[DD-PBE0 on HSE06 geometries] cubic yttrium(III) oxide, (V_O + Si_Y) complex, charge 0, spin 1/2, on the Y site with 6 O at a mean 2.28 Å, about C1 symmetry, nucleus: Y with 5 O at 2.21 to 2.32 Å, 3.22 Å from the atom with the most spin (remark: this charge is never the stable one): site spin magnetisation (Voronoi-cell integration) = 0.070 electrons
[DD-PBE0 on HSE06 geometries] rutile (titania), Ni_Ti center, charge -1, spin 1/2, about C2h symmetry, nucleus: Ti with 6 O at 1.86 to 2.01 Å, 3.53 Å from the atom with the most spin, mean of 4 alike: site spin magnetisation (Voronoi-cell integration) = 0.014 electrons
[DD-PBE0 on HSE06 geometries] rutile stannic oxide in #136, Cd_Sn center, charge -1, spin 1/2, about C2h symmetry, nucleus: Sn with 6 O at 2.01 to 2.08 Å, 3.63 Å from the atom with the most spin, mean of 4 alike: site spin magnetisation (Voronoi-cell integration) = -0.001 electrons
[HSE06] polar orthorhombic hafnium dioxide in #29, (Si_Hf + Si_Hf) complex, charge +1, spin 1/2, about C1 symmetry, nucleus: Hf with 7 O at 2.03 to 2.29 Å, 3.71 Å from the atom with the most spin (remark: a lower, rearranged state exists; the electron may be partly the host's own): site spin magnetisation (Voronoi-cell integration) = -0.002 electrons, atomic d spin population ρd (PAW sphere) = -0.002 electrons